HF on α-quartz SiO2(0001) with 9.7 F per nm², molecularly adsorbed at 0.70 per nm²
functional: RPA+rSE@PBEsol//r2SCAN+rVV10
remark: not checked against measurements
adsorption energy E_ads (negative = exothermic): -0.26 eV